Computed values

Crystal	Space group	System	lab value	Method	Result
palladium bismuth selenide (Pd5BiSe)	P4/mmm	germanium incorporated on the bismuth sublattice (Ge_Bi), substituted fraction x = 1/4	-	DFT-r2SCAN	lattice constant a 4.183 Å; lattice constant c 6.864 Å; mean distance from the doped site to its 12 nearest neighbours 2.807 Å; change in volume per atom -2.024 %
yttrium silver sulfide (YAgS2)	P212121	iodine incorporated on the sulfur sublattice (I_S) (site 2 of 2), substituted fraction x = 1/16	-	DFT-PBEsol	lattice constant a 4.021 Å; lattice constant b 6.490 Å; lattice constant c 13.21 Å; mean distance from the doped site to its 5 nearest neighbours 3.133 Å; change in volume per atom 1.582 %
keatite (silica)	P43212	ytterbium incorporated on the silicon sublattice (Yb_Si) (site 1 of 2), substituted fraction x = 1/12	-	DFT-PBEsol	lattice constant a 7.634 Å; lattice constant c 8.907 Å; mean distance from the doped site to its 4 nearest neighbours 2.036 Å; change in volume per atom 1.212 %
V7Sn intermetallic	I4/mmm	chromium incorporated on the vanadium sublattice (Cr_V) (8-fold site), substituted fraction x = 1/28	-	DFT-r2SCAN	lattice constant a 4.293 Å; lattice constant c 12.28 Å; mean distance from the doped site to its 8 nearest neighbours 2.512 Å; change in volume per atom -0.509 %
tantalum cobalt phosphide (TaCo2P2)	P-3m1	-	-	DFT-r2SCAN	lattice constant a 3.585 Å; lattice constant c 5.820 Å
strontium copper arsenide (SrCu2As2)	-	(100)-oriented film, approximately 11 Å thick, indexed in the unit cell of the ordered structure	-	DFT-PBEsol	lattice constant a 4.260 Å; lattice constant b 9.964 Å; mean distance to the nearest neighbour 2.564 Å; height between the outermost atoms 8.707 Å
gamma-molybdenum monocarbide	P-6m2	lithium incorporated on the molybdenum sublattice (Li_Mo), substituted fraction x = 1/18	-	DFT-r2SCAN	lattice constant a 2.918 Å; lattice constant c 2.801 Å; mean distance from the doped site to its 6 nearest neighbours 2.288 Å; change in volume per atom -0.146 %
La2Sn5	P2/m	Ba substituting for La (12-fold site), 1 in 8	-	DFT-PBEsol	lattice constant a 4.649 Å; lattice constant b 4.712 Å; lattice constant c 17.67 Å; mean distance from the doped site to its 12 nearest neighbours 3.383 Å; change in volume per atom 1.238 %
Cu2MoTe4	P-42m	-	-	r2SCAN+rVV10	lattice constant a 5.743 Å; lattice constant c 5.989 Å; density 6.166 g/cm³; mean distance to the nearest neighbour 2.565 Å; mean distance from Cu to its 6 nearest neighbours 2.667 Å
strontium mercury phosphide (Sr2HgP2)	Cmc21	sodium incorporated on the strontium sublattice (Na_Sr) (5-fold site), Na doping level: 12.5%	-	DFT-r2SCAN	lattice constant a 4.290 Å; lattice constant b 16.78 Å; lattice constant c 7.492 Å; mean distance from the doped site to its 5 nearest neighbours 3.150 Å; change in volume per atom -0.191 %
strontium nickel iridium oxide (Sr3NiIrO6)	R-3c	-	a = 9.578, c = 11.132 Å (K4CdCl6 type)	DFT-r2SCAN	lattice constant a 9.614 Å; lattice constant c 11.06 Å
ZrV2SnSe8	P2/m	-	-	rVV10	lattice constant a 6.553 Å; lattice constant b 3.646 Å; lattice constant c 12.06 Å